First-principles data

amorphous In-Zn oxide (In:Zn = 1:3), H atom (of a hydroxyl; nearest O at 1.010 and 1.50 Å; its O has Zn at 2.00 Å (which has 3 O), Zn at 2.02 Å (5 O), In at 2.16 Å (6 O)) at interstitial H (charge -1; as a hydroxyl; nearest metals Zn at 2.3 Å, Zn at 2.4 Å, In at 2.7 Å, Zn at 2.7 Å and Zn at 2.8 Å) by HSE06 on r²SCAN geometries (remark: such values missed their lab check, which had only other elements; a learned potential made the glass; it may ionize in a larger cell; metals trap two of the electrons, and in HSE06 such forms are almost never as stable as charge +1) → ²H quadrupole coupling constant C_Q 0.168 MHz, η_Q 0.07
a-InGaZnO4 (low density, 5.24 g/cc), H atom (neighbours Ga at 1.58 Å (which has 3 O); nearest O at 2.61 and 2.85 Å) at an O vacancy holding one H (charge +1; as H on metal; the missing O was bonded to 2 Ga and 1 Zn; nearest metals Ga at 1.8 Å, Ga at 2.1 Å, Zn at 2.7 Å, In at 3.6 Å and In at 3.9 Å) by DFT-r2SCAN (remark: such values missed their lab check, which had only other elements; a learned potential made the glass) → ²H quadrupole coupling constant C_Q 0.082 MHz, η_Q 0.05